Calculated properties

According to a mean-field microkinetic model on rev-vdW-DF2 (worse than guessing on published processes), thermal Ru ALD on Ru(0001) using Ru(C6H6)(chd) followed by HCOOH (doses: 10 Pa for 2 s then 100 Pa for 10 s, with 5 s purges, chd: 1,3-cyclohexadiene) (remark: this model missed its lab check; the model has no sink for the precursor's carbon, so any that stays limits growth; no growth of Ru, with solid C favoured; that may be false, as this functional puts deposition too far uphill; a gap in growth may be false, as a full layer can jam in the model) has a net growth per cycle (GPC) of Ru at 300 °C of 0.089 atoms/nm².
According to a mean-field microkinetic model on RPBE//rev-vdW-DF2 (worse than guessing on published processes), thermal ALD of TaN from TaI5 followed by N2H4 on the N-terminated ε-TaN(10-11) surface (doses: 10 Pa for 2 s then 100 Pa for 10 s, with 5 s purges) (remark: this model missed its lab check; the model lacks some of a nitride's states, so a lack of growth may be false; self-limited growth, off the film's composition) has a net growth per cycle (GPC) of N at 300 °C of 3.0 atoms/nm² and a net growth per cycle (GPC) of Ta at 300 °C of 1.9 atoms/nm².
According to r²SCAN + T-matrix and Boltzmann transport, a Co atom occupying an In lattice site (CoIn) in bixbyite In2O3 (Ia-3) (In site of S6 symmetry, charge state +1, 1 unpaired electrons, carrier scattering excluded, 1×10^20 cm^-3 defects) (remark: this method missed its lab check on dopants that give free carriers; the defect's scattering is probably a little low; leaves out scattering by the defect's spin or reorientation; the change in the bonds probably reaches beyond the atoms calculated) has a LTC at 300 K with the defect modelled solely by changes in interatomic force constants of 12.8 W/mK.
According to LDA, Hf0.5Zr0.5O2:Gd (Pca2₁, 12.5% cation-site substitution, 3.12% of O sites vacant for charge balance) (in-plane cell vectors of the polar phase's (001) plane scaled by +2% biaxial strain, own orientation of lowest energy, one special quasi-random Hf14Zr14Gd4O62 cell) (remark: not checked against measurements) has an energy above the polar Pca2_1 film of -15.5 meV per formula unit.
At the HSE06 level, Re on Y's site in YAl3N4 (Cm) (an ordered alloy) (remark: a charge may not be stable) shows a minimum stable charge state of -2 e.
At the ωB97M-V//ωB97X-D3(BJ) level, the gas-phase ligand exchange SiBr3CH3 + Al(CH3)3 → SiBr2(CH3)2 + Al(CH3)2Br (remark: not checked against measurements) shows a singlet TS enthalpy relative to isolated reactants (T = 298 K) of 77.8 kJ mol⁻¹.
According to PBEsol + Landauer transport, Ti substituting for Ni at the Σ7 (321)[-111] symmetric tilt grain boundary in CsCl-type NiAl (3.26 solute atoms per nm²) (remark: the same calculation in r2SCAN missed its lab check on pure metals' clean boundaries; may not be converged) has an impurity-induced excess boundary resistance (resistance × area) of 0.334 fΩ m², a RA product of 1.04 fΩ m², a mean electron reflection probability of 52.3 % and an areal Landauer conductance of 0.5010 ×10¹⁵ S/m².
At the r²SCAN level, carbon substituting for oxygen near the interface of amorphous HfO2 on amorphous In3GaZn2O8 (0.5 Å into the a-In3GaZn2O8 from interface 1) (remark: one site in one model; one charge is only metastable; the glass itself may hold the carrier; the defect moves or rebonds away from this site; includes a wider rearrangement of the stack; the same calculation in HSE06 missed its lab check) shows a (+6/+4) charge transition level above the VBM of amorphous In3GaZn2O8 of 1.97 eV and a (+6/+2) charge transition level above the VBM of amorphous In3GaZn2O8 of 1.62 eV.
At the harmonic transition-state theory on rev-vdW-DF2 level, the reaction NH3* + O* → NH2* + OH* on Al/Cu-terminated η2-CuAl(001) (axes b < c < a) (remark: this method missed its lab check on barriers; a lower minimum lies just before the saddle) shows a log10 of the forward rate constant in s⁻¹ at 200 °C, per site at unit coverages of 13.0, a log10 of the forward rate constant in s⁻¹ at 300 °C, per site at unit coverages of 13.1 and a log10 of the forward rate constant in s⁻¹ at 400 °C, per site at unit coverages of 13.1.
At the r²SCAN+rVV10//rev-vdW-DF2 level, the surface dissociation step CH3CHNHCH3* + * → CH3CNHCH3* + H* on Co/Si-terminated CoSi2(110) (remark: not checked against measurements) shows a ΔE of reaction with adsorbates at infinite separation of 0.48 eV.
At the HISS level, a Cr atom occupying a Mg lattice site (CrMg) in MgO (μ_tot(q = +2) = 2 μB, μ_tot(q = +1) = 3 μB) (remark: such values missed their lab check) shows a photon energy of vertical emission on electron capture at charge +2, if radiative of 5.72 eV and a vertical photoionization energy for hole emission from charge state +2 of 2.09 eV.
According to RPBE ΔSCF on r²SCAN+rVV10 geometries, a C atom (bonded to H, 2 C and Zr; one of 5 alike) of intact adsorbed ZrCp(NMe2)3 on pristine (001) facet of C54-type TiSi2 (coverage 0.64 × 10¹⁴ cm⁻²) (remark: not checked against measurements; the thin slab distorts; the surface is metastable, as it has a lower form; at best metastable, as a reacted form is lower; a charge-transfer final state, so the main line may lie higher) has a core-level C 1s binding-energy shift (relative to C bonded to H, 2 C and Zr in gaseous ZrCp(NMe2)3, after adding the adsorbate-free surface's work function) of -0.89 eV.
According to PBEsol on HSE06 geometries, Ba on Hf's site next to W on Hf's site in monoclinic HfO2 (P21/c) (charge -2, spin 1, about C1 symmetry, nucleus: Hf with 7 O at 1.93 to 2.48 Å, 3.53 Å from the atom with the most spin) (remark: hardly checked against measurements for such a metal; the isotropic part lacks core polarization) has an isotropic hyperfine coupling constant of ¹⁷⁷Hf of 6.51 MHz and a dipolar ¹⁷⁷Hf hyperfine coupling constant T (A∥ = a_iso + 2T) of 0.57 MHz.
According to ωB97M-V/SMD//B3LYP-D4, Si–Si bond cleavage in the silicon cluster model SiH(SiH3)(OH)-SiH3 by HF2⁻ in the presence of NH4⁺ in aqueous solution (3 extra explicit H2O, [preassociated etchant] = 1 M, associative mechanism) (remark: this method missed its lab check) has an in vacuo electronic energy contribution to the free energy of activation at 25 °C of 78.9 kJ mol⁻¹, an implicit solvation contribution to the free energy barrier at 25 °C of -55.9 kJ mol⁻¹, a contribution of the zero-point energy change to the free energy of activation at 25 °C of 4.5 kJ mol⁻¹, a thermal correction to ΔH‡ at 25 °C (ZPE not included) of 0.4 kJ mol⁻¹ and an entropic contribution (−TΔS‡) to the Gibbs free energy of activation at 25 °C of 48.2 kJ mol⁻¹.
According to r²SCAN+rVV10, the reaction BCl3(g) → BCl2* + Cl* (dissociative adsorption) at the two atoms of one dimer (bare Ge and bare Ge) on H-terminated Ge(001)-(2×1) except at the reaction site (2.56 nm² surface cell) has a length of the newly formed B-Ge bond in the product of 2.05 Å and a length of the newly formed Cl-Ge bond in the product of 2.19 Å.
According to PBEsol, the band of the antisymmetric Si-O stretch of O bonded to two Si (one mode per cell) at the reacting site before the step O-SiMe3* + AlMe3 → O-AlMe2* + SiMe4 (earlier: SiMe3(NMe2) binds at O-H and loses NMe2 as HNMe2) on α-cristobalite SiO2(101) with 4.9 single silanols per nm² (1.6 nm² cell) has an average length of the bonds undergoing the stretching vibration of 1.637 Å.